Relaxed structures from a DFT study of ZrHBr3 adsorbed on Al-terminated D023-ZrAl3(110)

They can include metastable forms and reference structures, such as a clean host or a free molecule. Learned potentials proposed many of the starting structures, and made any amorphous part.

A slab (Al66Br3HZr19), relaxed in rev-vdW-DF2 with the first 48 atoms held:
89
Lattice="12.1265 0 0 -0.2084 12.1247 0 0 0 25" pbc="T T F"
Al 6.063 0 6
Al 0.993 1.01 6
Al 8.05 2.021 6
Al 2.979 3.031 6
Al 10.036 4.042 6
Al 4.966 5.052 6
Al -0.104 6.062 6
Al 6.952 7.073 6
Al 1.882 8.083 6
Al 8.938 9.094 6
Al 3.869 10.104 6
Al 10.925 11.114 6
Al 3.529 0.505 7.417
Zr 10.662 1.439 7.417
Zr 5.437 2.602 7.417
Al 0.444 3.537 7.417
Al 7.502 4.546 7.417
Zr 2.508 5.481 7.417
Zr 9.41 6.644 7.417
Al 4.416 7.579 7.417
Al 11.474 8.588 7.417
Zr 6.481 9.523 7.417
Zr 1.256 10.685 7.417
Al 8.389 11.62 7.417
Al 6.063 0 8.834
Al 0.993 1.01 8.834
Al 8.05 2.021 8.834
Al 2.979 3.031 8.834
Al 10.036 4.042 8.834
Al 4.966 5.052 8.834
Al -0.104 6.062 8.834
Al 6.952 7.073 8.834
Al 1.882 8.083 8.834
Al 8.938 9.094 8.834
Al 3.869 10.104 8.834
Al 10.925 11.114 8.834
Zr 3.451 0.581 10.25
Al 10.584 1.516 10.25
Al 5.515 2.525 10.25
Zr 0.522 3.46 10.25
Zr 7.423 4.623 10.25
Al 2.43 5.558 10.25
Al 9.488 6.567 10.25
Zr 4.495 7.502 10.25
Zr 11.396 8.665 10.25
Al 6.403 9.599 10.25
Al 1.334 10.608 10.25
Zr 8.467 11.543 10.25
Al 8.056 2.02 11.574
Al 10.039 4.046 11.581
Al 12.02 6.059 11.58
Al 1.884 8.075 11.564
Al 3.866 10.109 11.582
Al 5.856 12.122 11.621
Al 1.016 1.027 11.719
Al 2.967 3.007 11.723
Al 4.962 5.043 11.682
Al 6.935 7.056 11.711
Al 8.947 9.107 11.697
Al 10.931 11.119 11.674
Zr 10.661 1.459 13.037
Zr 5.462 2.582 13.047
Zr 2.489 5.479 13.04
Zr 9.416 6.639 13.045
Zr 1.274 10.664 13.03
Zr 6.453 9.531 13.089
Al 8.456 11.57 13.343
Al 3.51 0.526 13.412
Al 0.517 3.463 13.427
Al 7.434 4.621 13.412
Al 4.47 7.493 13.378
Al 11.402 8.656 13.405
Al 8.076 2.052 14.221
Al 10.037 4.054 14.236
Al 12.008 6.058 14.234
Al 1.844 8.054 14.202
Al 3.791 10.066 14.314
Al 6.112 0.062 14.396
Al 10.953 11.14 14.444
Al 1.028 1.006 14.543
Al 2.98 2.992 14.547
Al 4.941 5.018 14.461
Al 8.953 9.079 14.532
Al 6.993 7.075 14.604
Zr 6.308 9.774 16.068
H 6.102 11.767 16.076
Br 3.81 9.981 16.934
Br 8.75 10.107 17.006
Br 6.399 7.239 17.078

A slab (Al66Br3HZr19), relaxed in rev-vdW-DF2 with the first 48 atoms held:
89
Lattice="12.1265 0 0 -0.2084 12.1247 0 0 0 25" pbc="T T F"
Al 6.063 0 6
Al 0.993 1.01 6
Al 8.05 2.021 6
Al 2.979 3.031 6
Al 10.036 4.042 6
Al 4.966 5.052 6
Al -0.104 6.062 6
Al 6.952 7.073 6
Al 1.882 8.083 6
Al 8.938 9.094 6
Al 3.869 10.104 6
Al 10.925 11.114 6
Al 3.529 0.505 7.417
Zr 10.662 1.439 7.417
Zr 5.437 2.602 7.417
Al 0.444 3.537 7.417
Al 7.502 4.546 7.417
Zr 2.508 5.481 7.417
Zr 9.41 6.644 7.417
Al 4.416 7.579 7.417
Al 11.474 8.588 7.417
Zr 6.481 9.523 7.417
Zr 1.256 10.685 7.417
Al 8.389 11.62 7.417
Al 6.063 0 8.834
Al 0.993 1.01 8.834
Al 8.05 2.021 8.834
Al 2.979 3.031 8.834
Al 10.036 4.042 8.834
Al 4.966 5.052 8.834
Al -0.104 6.062 8.834
Al 6.952 7.073 8.834
Al 1.882 8.083 8.834
Al 8.938 9.094 8.834
Al 3.869 10.104 8.834
Al 10.925 11.114 8.834
Zr 3.451 0.581 10.25
Al 10.584 1.516 10.25
Al 5.515 2.525 10.25
Zr 0.522 3.46 10.25
Zr 7.423 4.623 10.25
Al 2.43 5.558 10.25
Al 9.488 6.567 10.25
Zr 4.495 7.502 10.25
Zr 11.396 8.665 10.25
Al 6.403 9.599 10.25
Al 1.334 10.608 10.25
Zr 8.467 11.543 10.25
Al 6.069 0.003 11.584
Al 8.053 2.018 11.588
Al 10.029 4.038 11.562
Al 12.018 6.047 11.621
Al 1.888 8.085 11.6
Al 3.871 10.112 11.554
Al 1.01 1.019 11.716
Al 2.967 3.022 11.717
Al 4.976 5.065 11.719
Al 6.947 7.054 11.707
Al 8.94 9.092 11.691
Al 10.923 11.108 11.702
Zr 5.452 2.589 13.043
Zr 2.497 5.494 13.04
Zr 6.496 9.518 13.045
Zr 1.276 10.675 13.033
Zr 10.672 1.415 13.069
Zr 9.421 6.629 13.053
Al 11.46 8.61 13.172
Al 3.464 0.574 13.417
Al 0.502 3.48 13.405
Al 7.438 4.602 13.413
Al 4.481 7.518 13.416
Al 8.484 11.526 13.452
Al 8.053 2.001 14.24
Al 10.017 4.011 14.2
Al 3.903 10.121 14.187
Al 5.869 12.122 14.234
Al 1.931 8.075 14.315
Al -0.088 6.029 14.375
Al 1.014 1.034 14.535
Al 2.971 3.035 14.531
Al 4.965 5.051 14.529
Al 6.931 7.045 14.519
Al 8.864 9.057 14.61
Al 10.978 11.121 14.639
Zr 11.423 8.583 15.987
H 11.279 10.542 16.245
Br 11.606 6.015 16.923
Br 1.779 8.879 16.889
Br 9.069 8.801 17.217

A slab (Al66Br3HZr19), relaxed in rev-vdW-DF2 with the first 48 atoms held:
89
Lattice="12.1265 0 0 -0.2084 12.1247 0 0 0 25" pbc="T T F"
Al 6.063 0 6
Al 0.993 1.01 6
Al 8.05 2.021 6
Al 2.979 3.031 6
Al 10.036 4.042 6
Al 4.966 5.052 6
Al -0.104 6.062 6
Al 6.952 7.073 6
Al 1.882 8.083 6
Al 8.938 9.094 6
Al 3.869 10.104 6
Al 10.925 11.114 6
Al 3.529 0.505 7.417
Zr 10.662 1.439 7.417
Zr 5.437 2.602 7.417
Al 0.444 3.537 7.417
Al 7.502 4.546 7.417
Zr 2.508 5.481 7.417
Zr 9.41 6.644 7.417
Al 4.416 7.579 7.417
Al 11.474 8.588 7.417
Zr 6.481 9.523 7.417
Zr 1.256 10.685 7.417
Al 8.389 11.62 7.417
Al 6.063 0 8.834
Al 0.993 1.01 8.834
Al 8.05 2.021 8.834
Al 2.979 3.031 8.834
Al 10.036 4.042 8.834
Al 4.966 5.052 8.834
Al -0.104 6.062 8.834
Al 6.952 7.073 8.834
Al 1.882 8.083 8.834
Al 8.938 9.094 8.834
Al 3.869 10.104 8.834
Al 10.925 11.114 8.834
Zr 3.451 0.581 10.25
Al 10.584 1.516 10.25
Al 5.515 2.525 10.25
Zr 0.522 3.46 10.25
Zr 7.423 4.623 10.25
Al 2.43 5.558 10.25
Al 9.488 6.567 10.25
Zr 4.495 7.502 10.25
Zr 11.396 8.665 10.25
Al 6.403 9.599 10.25
Al 1.334 10.608 10.25
Zr 8.467 11.543 10.25
Al 8.057 2.018 11.558
Al 10.038 4.044 11.582
Al 12.018 6.059 11.58
Al 1.885 8.078 11.564
Al 3.868 10.109 11.606
Al 5.852 12.123 11.585
Al 1.016 1.023 11.722
Al 2.965 3.007 11.721
Al 4.965 5.048 11.683
Al 6.941 7.063 11.698
Al 8.954 9.116 11.724
Al 10.929 11.112 11.695
Zr 10.663 1.457 13.038
Zr 5.463 2.578 13.037
Zr 2.489 5.479 13.038
Zr 9.417 6.643 13.041
Zr 1.279 10.662 13.041
Zr 6.457 9.534 13.095
Al 3.509 0.525 13.424
Al 0.52 3.463 13.426
Al 7.44 4.613 13.396
Al 4.47 7.495 13.377
Al 11.391 8.663 13.444
Al 8.47 11.562 13.359
Al 8.083 2.053 14.196
Al 10.043 4.059 14.234
Al 12.009 6.06 14.233
Al 1.851 8.055 14.2
Al 6.122 0.059 14.303
Al 3.818 10.071 14.367
Al 1.029 1.005 14.544
Al 2.985 2.997 14.544
Al 4.946 5.011 14.46
Al 10.951 11.137 14.49
Al 6.987 7.037 14.55
Al 8.94 9.085 14.633
Zr 6.425 9.658 16.096
H 8.429 9.435 16.258
Br 3.865 9.817 16.938
Br 6.785 12.108 16.927
Br 6.542 7.18 17.091

A slab (Al66Br3HZr19), relaxed in rev-vdW-DF2 with the first 48 atoms held:
89
Lattice="12.1265 0 0 -0.2084 12.1247 0 0 0 25" pbc="T T F"
Al 6.063 0 6
Al 0.993 1.01 6
Al 8.05 2.021 6
Al 2.979 3.031 6
Al 10.036 4.042 6
Al 4.966 5.052 6
Al -0.104 6.062 6
Al 6.952 7.073 6
Al 1.882 8.083 6
Al 8.938 9.094 6
Al 3.869 10.104 6
Al 10.925 11.114 6
Al 3.529 0.505 7.417
Zr 10.662 1.439 7.417
Zr 5.437 2.602 7.417
Al 0.444 3.537 7.417
Al 7.502 4.546 7.417
Zr 2.508 5.481 7.417
Zr 9.41 6.644 7.417
Al 4.416 7.579 7.417
Al 11.474 8.588 7.417
Zr 6.481 9.523 7.417
Zr 1.256 10.685 7.417
Al 8.389 11.62 7.417
Al 6.063 0 8.834
Al 0.993 1.01 8.834
Al 8.05 2.021 8.834
Al 2.979 3.031 8.834
Al 10.036 4.042 8.834
Al 4.966 5.052 8.834
Al -0.104 6.062 8.834
Al 6.952 7.073 8.834
Al 1.882 8.083 8.834
Al 8.938 9.094 8.834
Al 3.869 10.104 8.834
Al 10.925 11.114 8.834
Zr 3.451 0.581 10.25
Al 10.584 1.516 10.25
Al 5.515 2.525 10.25
Zr 0.522 3.46 10.25
Zr 7.423 4.623 10.25
Al 2.43 5.558 10.25
Al 9.488 6.567 10.25
Zr 4.495 7.502 10.25
Zr 11.396 8.665 10.25
Al 6.403 9.599 10.25
Al 1.334 10.608 10.25
Zr 8.467 11.543 10.25
Al 6.072 0.004 11.596
Al 8.053 2.028 11.563
Al 10.037 4.042 11.586
Al -0.103 6.056 11.587
Al 1.871 8.078 11.573
Al 3.861 10.093 11.629
Al 1 1.015 11.701
Al 2.972 3.018 11.71
Al 4.98 5.055 11.708
Al 6.939 7.064 11.718
Al 8.95 9.106 11.719
Al 10.918 11.098 11.702
Zr 9.426 6.628 13.043
Zr 6.468 9.536 13.037
Zr 1.258 10.669 13.028
Zr 10.686 1.429 13.06
Zr 5.444 2.592 13.057
Zr 2.519 5.454 13.065
Al 3.538 0.489 13.163
Al 0.535 3.449 13.45
Al 7.442 4.611 13.418
Al 4.471 7.53 13.432
Al 11.41 8.646 13.417
Al 8.457 11.554 13.397
Al 8.079 2.042 14.199
Al 10.053 4.037 14.239
Al -0.096 6.046 14.242
Al 1.87 8.06 14.215
Al 5.94 12.117 14.322
Al 3.86 10.089 14.377
Al 4.991 5.08 14.521
Al 6.952 7.079 14.526
Al 8.936 9.094 14.53
Al 10.894 11.092 14.521
Al 0.976 0.974 14.588
Al 3.004 3.044 14.68
Zr 3.542 0.463 16
H 3.609 10.61 16.013
Br 6.055 0.28 16.919
Br 3.392 2.913 17.215
Br 1.081 12.037 17.195

A slab (Al66Br3HZr19), relaxed in rev-vdW-DF2 with the first 48 atoms held:
89
Lattice="12.1265 0 0 -0.2084 12.1247 0 0 0 25" pbc="T T F"
Al 6.063 0 6
Al 0.993 1.01 6
Al 8.05 2.021 6
Al 2.979 3.031 6
Al 10.036 4.042 6
Al 4.966 5.052 6
Al -0.104 6.062 6
Al 6.952 7.073 6
Al 1.882 8.083 6
Al 8.938 9.094 6
Al 3.869 10.104 6
Al 10.925 11.114 6
Al 3.529 0.505 7.417
Zr 10.662 1.439 7.417
Zr 5.437 2.602 7.417
Al 0.444 3.537 7.417
Al 7.502 4.546 7.417
Zr 2.508 5.481 7.417
Zr 9.41 6.644 7.417
Al 4.416 7.579 7.417
Al 11.474 8.588 7.417
Zr 6.481 9.523 7.417
Zr 1.256 10.685 7.417
Al 8.389 11.62 7.417
Al 6.063 0 8.834
Al 0.993 1.01 8.834
Al 8.05 2.021 8.834
Al 2.979 3.031 8.834
Al 10.036 4.042 8.834
Al 4.966 5.052 8.834
Al -0.104 6.062 8.834
Al 6.952 7.073 8.834
Al 1.882 8.083 8.834
Al 8.938 9.094 8.834
Al 3.869 10.104 8.834
Al 10.925 11.114 8.834
Zr 3.451 0.581 10.25
Al 10.584 1.516 10.25
Al 5.515 2.525 10.25
Zr 0.522 3.46 10.25
Zr 7.423 4.623 10.25
Al 2.43 5.558 10.25
Al 9.488 6.567 10.25
Zr 4.495 7.502 10.25
Zr 11.396 8.665 10.25
Al 6.403 9.599 10.25
Al 1.334 10.608 10.25
Zr 8.467 11.543 10.25
Al 8.05 2.025 11.591
Al 10.031 4.041 11.59
Al 12.02 6.06 11.565
Al 1.849 8.076 11.61
Al 3.869 10.121 11.597
Al 5.868 12.122 11.566
Al 1.012 1.023 11.725
Al 2.959 3.039 11.724
Al 4.98 5.059 11.712
Al 6.943 7.071 11.717
Al 8.943 9.108 11.713
Al 10.912 11.103 11.717
Zr 9.396 6.641 13.048
Zr 1.264 10.661 13.033
Zr 10.65 1.451 13.053
Zr 5.421 2.612 13.069
Al 4.41 7.666 13.059
Zr 6.481 9.542 13.064
Zr 2.56 5.521 13.159
Al 7.463 4.604 13.346
Al 3.479 0.516 13.366
Al 0.532 3.463 13.447
Al 11.404 8.633 13.391
Al 8.469 11.547 13.429
Al 6.083 0.027 14.207
Al 11.986 6.039 14.207
Al 8.049 2.013 14.251
Al 10.034 4.038 14.25
Al 1.76 8.113 14.394
Al 3.857 10.157 14.354
Al 0.997 0.983 14.537
Al 2.991 2.892 14.545
Al 10.94 11.092 14.536
Al 6.892 7.067 14.59
Al 8.956 9.083 14.552
Al 5.076 4.867 14.741
H 3.359 5.65 15.009
Zr 4.219 7.403 15.794
Br 1.696 7.616 16.944
Br 4.599 9.823 16.885
Br 4.869 5.221 17.3
